Ti16AlSi31 (space group C2, monoclinic) by r²SCAN → bulk modulus B0 148 GPa
La3Ni (space group Pnma, orthorhombic) by r2SCAN+rVV10 → bulk modulus B0 35 GPa
Rb2Pb2Se3 (space group P21/c) by a fit to the RPA's screening (on r2SCAN's bands) → reciprocal screening length 1.12 Å⁻¹
CrHfF6 (space group I4/mmm, tetragonal) by r2SCAN+U → largest site-resolved magnetic moment 3.17 μB, saturation magnetisation μ_0M_s 0.00 T, min(E_non-FM) − EFM -1 meV per magnetic atom
ScTi15N8 (space group Imm2) by r²SCAN → ΔEf -1.44 eV atom⁻¹
KSr2Si4O10F (space group P21/c, monoclinic) by an estimate of Ce³⁺'s light (r2SCAN+U ΔSCF and a learned potential's force constants) → estimated Ce³⁺ Stokes shift 0.23 eV, predicted full width at half maximum of each of the two Ce³⁺ emission sub-bands at 300 K 192 meV
In7AlAs8 (space group F-43m), interstitial H by r2SCAN+rVV10, against HSE06's band edges → distance of the deepest charge transition level from the closer band edge 0.02 eV, defect donor level below the conduction band edge 0.02 eV, acceptor level position above Ev 0.68 eV, formation energy of H_i⁺ at the VBM 1.29 eV
Fe3Ni5 (space group I4/mmm) by r²SCAN → theoretical density 8.69 g/cm^3, energy relative to competing phases 5 meV per atom, crystal binding energy relative to isolated atoms 4.77 eV atom⁻¹, density of states at the Fermi energy 0.53 per eV per atom
L11 PtCu (space group R-3m), (01-15) surface by r²SCAN → E_vac − EF 5.00 eV
Ca3Ni6Ge2 (space group Im-3m, cubic) by r²SCAN → modulus of rigidity 54 GPa, Young's modulus E 136 GPa
nitrogen tetroxide (N2O4) (space group Im-3, cubic) by derived from HSE06, and from the study of self-trapping (r2SCAN+rVV10, with the carrier's self-interaction removed), with any spin-orbit correction → calculated conduction band minimum relative to the small hole polaron level, with any spin-orbit correction to Eg 2.44 eV
Sc5Sb2 (space group Cmcm, orthorhombic), compare: mixture by LDA against the same mixture relaxed again → ΔE_LDA vs. competing-phase mixture 17 meV per atom
NaBi5Nb4O18 (space group Cm) by r²SCAN → ΔEf -2.21 eV atom⁻¹
Ca23Ge4SbO32 (space group Amm2, orthorhombic) by HSE (remark: the magnetic order is undecided) → magnetic moment 0.02 Bohr magnetons per atom
CuSi (space group Immm, orthorhombic), point defect V_Cu⁰ by r²SCAN → M_tot(with vacancy) − M_tot(pristine) 0.00 μB
Ta4W (space group I4/m, tetragonal) by r²SCAN → modulus of rigidity 76 GPa, Young's modulus E 204 GPa [measured: Ta0.8W0.2 (alloy, Im-3m): Young's modulus = 269 GPa (polycrystal, powder metallurgy, read from smoothed curve)]